{"compound": "Y3NiZn2Al3", "space_group": "P-62m", "system": "(10-10) surface, 12.0 Å film", "method": "vdW-DF3-opt2", "remark": "doubtful: the k-mesh, or the interpolation on it, may be too coarse", "D(E) averaged from about 0.2 eV below to about 0.2 eV above EF [states/eV per atom]": 0.762}
{"compound": "LaAu3Al3", "system": "(100) film, about 9 Å thick (on the ordered crystal's own axes), with Tl for the outermost Al", "method": "DFT-PBEsol", "⟨dNN⟩ [Å]": 2.666, "geometric thickness (center to center of the outermost atoms) [Å]": 7.920, "dNN between a substituted site and the rest of the film [Å]": 2.795}
{"compound": "tetragonal AgCuHf2", "space_group": "#99", "method": "DFT-PBEsol", "remark": "without LO-TO splitting", "top zone-centre optical mode [cm⁻¹]": 173}
{"compound": "rhombohedral BiLa2Te", "space_group": "#166", "system": "P atom occupying a Te lattice site, 1/7 substitution", "method": "BLYP", "D(E) averaged from about 0.4 eV below to about 0.4 eV above EF [states/eV per atom]": 0.493}
{"compound": "tetragonal Se4SnY5", "space_group": "#87", "system": "(100)-oriented surface, 18.3 Å thick layer", "method": "HISS", "remark": "doubtful: it includes the strain energy of another functional's geometry", "surface formation energy [J m-2]": 0.76}
{"compound": "tetragonal BaGe3Ir", "space_group": "#107", "system": "Ga atom occupying a Ge lattice site (4-fold site), 1/15 substitution", "method": "DFT-PBEsol", "energy of substitution [eV]": 0.25}
{"compound": "cubic AgF6NiRb2", "space_group": "#225", "method": "DFT-PBEsol", "volume [Å³ per atom]": 14.8}
{"compound": "hexagonal B4CaNb", "space_group": "#191", "method": "DFT-PBEsol", "single-crystal elastic constant C33 [GPa]": 363.8, "single-crystal elastic constant C44 [GPa]": 168.4, "ν_VRH": 0.132, "longitudinal sound velocity vl (polycrystalline) [km/s]": 9.704, "S-wave velocity of the polycrystalline material [km/s]": 6.318, "Debye temperature from elastic constants [K]": 949.4}